DFT results

Q: What does r2SCAN give for Ti5C4O2 [C2/m]?
A: The bulk modulus is 226 GPa.

Q: What does an estimate of Ce³⁺'s light (r2SCAN+U ΔSCF and a learned potential's force constants, scaled to measurement) give for SrAlSiN3 [Cc]?
A: The estimated energy of Ce³⁺'s 5d-4f emission is 2.35 eV.

Task: estimate the r2SCAN result for a neutral Pt vacancy in ZrPt5Si [No. 123] (Pt-rich).
Answer: formation energy 1.7 eV

Q: What does RPBE give for the (101) surface of PrNiSb2 [No. 129] (remark: on (101), nearest to Ni and Pr)?
A: The barrier to splitting adsorbed CO in RPBE is 2.17 eV, the barrier to splitting gaseous CO in RPBE is 0.90 eV and the transition-state energy for splitting CO in RPBE is 0.90 eV.

Task: estimate the the study of a defect (r2SCAN+rVV10, against HSE06's band edges, with one trapped carrier's self-interaction removed) result for As incorporated on the Se sublattice in Sr3GeSe4 [No. 217].
Answer: defect's formation energy in mid-gap, under the growth that favours it 0.67 eV

Q: What does HSEsol give for Li4CaMg2Si2N6 [P-1]?
A: The volume is 10 Å³ per atom.

Q: What does r2SCAN give for TlRh3O6 [No. 63]?
A: The volume is 15 Å³ per atom.

Q: What does r2SCAN give for the (01-1) surface of Co16Si7BP8 [No. 1] (spin-restricted)?
A: The surface energy is 2.2 J/m².